Simulation summary

| crystal | case | method | remark | result |
|---|---|---|---|---|
| amorphous Si3N4 with 4.3×10¹⁴ cm⁻² NH2 and 4.3×10¹⁴ cm⁻² NH | reaction [C6H5O]* + HfCl4 → Cl* + [C6H5O]HfCl3 at a full inhibitor layer of phenol (bound by phenol → C6H5O* + H*; 1.7 per nm²), less one molecule per cell,, 1.16 nm² supercell | r2SCAN+rVV10 | not checked against measurements; its edge-sharing tetrahedra may be unusually reactive; one patch of a glass that a learned potential made; the slab has a lower form | reaction energy to the adsorbed products, relative to the separated reactants -0.93 eV; overall reaction energy, separated reactants to separated products 0.32 eV |
| methylated amorphous SiO2 with 2.8 Si-CH3/nm² and 1.4 OH/nm² (model of SiOCH) | reaction Si(NCO)4 → SiC4N4O4(CH3)* (in which the surface's Si-C bond parts, with what it took from the surface in brackets), 1.45 nm² supercell | r2SCAN+rVV10 | not checked against measurements; one patch of a glass that a learned potential made; the slab may have a lower form | reaction energy to the adsorbed products, relative to the separated reactants -1.20 eV |
| (-111) facet of monoclinic HfO2 bearing 2.3 terminal and 2.3 bridging hydroxyl (OH) groups per square nanometer | reaction Mo(CO)6 → Mo(CO)5* + CO, 1.31 nm² supercell | optB88-vdW//r2SCAN+rVV10 | not checked against measurements | reaction energy to the adsorbed products, relative to the separated reactants -0.61 eV; overall reaction energy, separated reactants to separated products 0.02 eV; desorption energy of the gaseous by-product 0.63 eV |
| O-terminated TiN(111) with 1 ML O on the sites of the next N layer and H on 1/3 of the O atoms | reaction O-H* + Hf(MeCp)2Me(OMe) → O-Hf(MeCp)2(OMe)* + CH4 (Hf(MeCp)2Me(OMe) = methoxo(methyl)bis(methylcyclopentadienyl)hafnium), 1.62 nm² supercell | r2SCAN+rVV10 | not checked against measurements | reaction energy to the adsorbed products, relative to the separated reactants -2.04 eV; overall reaction energy, separated reactants to separated products -1.80 eV; desorption energy of the gaseous by-product 0.24 eV |
| Ge(100)-(2×1), with one H on each dimer atom | reaction Ge-H* + SiHCl3 → Ge-SiHCl2* + HCl, 1.28 nm² cell | r2SCAN+rVV10 | not checked against measurements | reaction energy to the adsorbed products, relative to the separated reactants 0.22 eV; overall reaction energy, separated reactants to separated products 0.44 eV; desorption energy of the gaseous by-product 0.22 eV |
| clean (110) surface of molybdenum | reaction [C4H9S]* + InCp → C5H5* + [C4H9S]In (InCp = (cyclopentadienyl)indium) at a full inhibitor layer of butanethiol (bound by BuSH → C4H9S* + ½ H2; 5.9 per nm²), less one molecule per cell,, 1.54 nm² supercell | rev-vdW-DF2//r2SCAN+rVV10 | not checked against measurements | overall reaction energy, separated reactants to separated products 1.95 eV |
| wurtzite CoO(0001) with 5.7 bridging OH per nm² (a model of cobalt's native oxide) | reaction Mo(C6H6)2 → C12H11Mo* + H* (by C-H scission), 1.40 nm² cell | rev-vdW-DF2//r2SCAN+rVV10 | not checked against measurements; a structure isn't fully relaxed; this method nearly closes the oxide's gap | reaction energy to the adsorbed products, relative to the separated reactants 0.59 eV |
| clean (010) surface of orthorhombic NiSi (Pnma, b < a and b < c) | reaction [C4H9S]* + MoCl5 → Cl* + [C4H9S]MoCl4 at a full inhibitor layer of butanethiol (bound by BuSH → C4H9S* + H*; 4.4 per nm²), 1.13 nm² supercell | rev-vdW-DF2//r2SCAN+rVV10 | not checked against measurements; other bonds change too; the slab has a lower form | reaction energy to the adsorbed products, relative to the separated reactants -1.02 eV; overall reaction energy, separated reactants to separated products 0.21 eV |
| hydroxylated monoclinic ZrO2 (-111) surface, 4.5 bridging OH/nm², with the reaction product of O-H* + MoO2Br2 → O-MoO2Br* + HBr | reaction MoO2Br* + H2 → (MoO2Br·H2)* (with its H-H bond parted), 1.33 nm² supercell | rev-vdW-DF2//r2SCAN+rVV10 | not checked against measurements; a structure isn't fully relaxed | reaction energy to the adsorbed products, relative to the separated reactants 0.38 eV |
| model native oxide of Mo: a-MoO3, 4.1 OH nm⁻² | reaction O-H* + Ru(EtCp)2 → O-Ru(EtCp)* + EtCpH (Ru(EtCp)2 = bis(ethylcyclopentadienyl)ruthenium) at a full inhibitor layer of bis(dimethylamino)dimethylsilane (bound by SiMe2(NMe2)2 + H* → SiC4H12N* + C2H7N; 2.0 per nm²), 1.46 nm² supercell | HSE06-D3(BJ)//r2SCAN+rVV10 | not checked against measurements; a structure isn't fully relaxed; one patch of a glass that a learned potential made | overall reaction energy, separated reactants to separated products 1.07 eV |
| bare TaN(100), cubic phase, distorted | reaction Hf(NO3)4 → HfN2O7* + NO2* + NO3* (in which further bonds part too), 1.54 nm² supercell | optB88-vdW//r2SCAN+rVV10 | not checked against measurements; a structure isn't fully relaxed; its electronic state is in doubt; other bonds change too; the ideal slab's distortion is peculiar to this cell | reaction energy to the adsorbed products, relative to the separated reactants -13.57 eV |
| (110)-oriented silicon terminated with one hydrogen per topmost surface atom | reaction RuCp2 → Ru(C5H5)* + C5H5* (opening one of the surface's Si-Si bonds; RuCp2 = bis(cyclopentadienyl)ruthenium), 1.25 nm² supercell | ωB97M-V//r2SCAN+rVV10 | not checked against measurements; the product isn't quite the equation's | reaction energy to the adsorbed products, relative to the separated reactants 1.04 eV |
| amorphous Al2O3 with 7.2 OH per nm² | reaction SiH3Cl → SiH3* + Cl* (with one of the surface's OH pulled off it and onto the Si in the product's settled form, so that the unit has no bond to the surface), 1.11 nm² cell | HSE06-D3(BJ)//r2SCAN+rVV10 | not checked against measurements; a product has no bond to the surface, and might desorb; one patch of a glass that a learned potential made; the slab has a lower form | reaction energy from the separated reactants to the adsorbed products, with the surface annealed -1.11 eV |
| clean (111) surface of copper | reaction Ir(MeCp)(chd) → Ir(chd)* + MeCp* (Ir(MeCp)(chd) = (1,3-cyclohexadiene)(methylcyclopentadienyl)iridium), 0.88 nm² supercell | RPBE//r2SCAN+rVV10 | not checked against measurements | reaction energy from the separated reactants to the adsorbed products, with the surface annealed 1.43 eV |
| 2×1 reconstruction of the Si0.5Ge0.5 (100) surface terminated with one hydrogen per dimerized atom | reaction Si-H* + HfCp(NMe2)3 → Si-NMe2* + HfH(C5H5)(NMe2)2 (HfCp(NMe2)3 = (cyclopentadienyl)tris(dimethylamido)hafnium), 1.22 nm² supercell | ωB97M-V//r2SCAN+rVV10 | not checked against measurements; one random arrangement of the alloy | reaction energy to the adsorbed products, relative to the separated reactants -0.38 eV; overall reaction energy, separated reactants to separated products 0.19 eV; desorption energy of the gaseous by-product 0.57 eV |
| O-MoOF3*-bearing amorphous WO3 surface (4.1 OH per nm², representing native WOx) formed by O-H* + MoOF4 → O-MoOF3* + HF | reaction MoOF3* + H2 → MoHF3(OH)*, 1.46 nm² supercell | r2SCAN+rVV10 | not checked against measurements; one patch of a glass that a learned potential made; the precursor's own reaction is doubtful | reaction energy from the separated reactants to the adsorbed products, with the surface annealed 0.87 eV |
| a-Ta2O5 at 4.7 OH nm⁻² with surface-bound O-Ru(EtCp)* from the Ru(EtCp)(pyrrolyl) + O-H* ligand-exchange step with pyrrole elimination | reaction Ru(EtCp)* + H2 → RuH* + EtCpH, 1.27 nm² supercell | ωB97M-V//r2SCAN+rVV10 | not checked against measurements; one patch of a glass that a learned potential made; the slab has a lower form | reaction energy to the adsorbed products, relative to the separated reactants 0.34 eV; overall reaction energy, separated reactants to separated products 2.25 eV; desorption energy of the gaseous by-product 1.92 eV |
| bare W(110) | reaction Ta(NMe2)5 → Ta(NMe2)4* + NMe2* (Ta(NMe2)5 = pentakis(dimethylamido)tantalum) at a full inhibitor layer of aniline (bound by aniline → C6H6N* + ½ H2; 2.7 per nm²), less one molecule per cell,, 1.48 nm² cell | optB88-vdW//r2SCAN+rVV10 | not checked against measurements; a product has no bond to the surface, and might desorb | reaction energy to the adsorbed products, relative to the separated reactants -0.39 eV |
| AlN(0001), with NH2 on three in four of the top Al atoms and NH3 on the rest, carrying the product of Mo(PhEt)2 → Mo(PhEt)* + PhEt | reaction Mo(PhEt)* + H2 → MoH(PhEt·H)*, 1.00 nm² supercell | HSE06-D3(BJ)//r2SCAN+rVV10 | not checked against measurements; its electronic state is in doubt; the path runs on past a lower product; the polar slab has an unscreened field; the precursor's own reaction is doubtful; the reference surface relaxed to a lower form | reaction energy to the adsorbed products, relative to the separated reactants 0.57 eV |
| OH-covered Cu2O(100) (5.6 bridging OH per nm²), a model for native Cu oxide | reaction butanal → butanal* (bound by its C and its O, with one of the surface's OH pulled off it and onto the C), 1.43 nm² supercell | HSE06-D3(BJ)//r2SCAN+rVV10 | not checked against measurements | reaction energy to the adsorbed products, relative to the separated reactants -0.95 eV |
| bare Pt(111) | reaction [C4H9O3P]H* + MoCl5 → [C4H9O3P]MoCl4* + HCl at a full inhibitor layer of butylphosphonic acid (bound by BuPO3H2 → PC4H10O3* + ½ H2; 4.8 per nm²), 1.67 nm² cell | optB88-vdW//r2SCAN+rVV10 | not checked against measurements; a chelated product may be lower | overall reaction energy, separated reactants to separated products 0.43 eV |
| clean (0001) surface of ruthenium | reaction Hf(NMe2)4 → C8H23HfN4* + H* (by C-H scission; Hf(NMe2)4 = tetrakis(dimethylamido)hafnium) at a full inhibitor layer of CF3C2H4SH (bound by CF3C2H4SH → C3H4SF3* + ½ H2; 5.7 per nm²), less one molecule per cell,, 1.57 nm² supercell | optB88-vdW//r2SCAN+rVV10 | not checked against measurements; a product has no bond to the surface, and might desorb; the reference layer relaxed to a lower form | reaction energy to the adsorbed products, relative to the separated reactants -0.08 eV |
| product state of O-H* + Ru(cymene)(chd) → O-Ru(cymene)(chd·H)* on amorphous TiO2 with 4.1 OH per nm² | reaction Ru(cymene)(chd·H)* + H2 → RuH(cymene)* + chd·H2, 1.46 nm² supercell | r2SCAN+rVV10 | not checked against measurements; one patch of a glass that a learned potential made | reaction energy to the adsorbed products, relative to the separated reactants 0.29 eV; overall reaction energy, separated reactants to separated products 1.23 eV; ΔE, separated reactants → separated products, annealed surface 1.13 eV; desorption energy of the gaseous by-product 0.94 eV |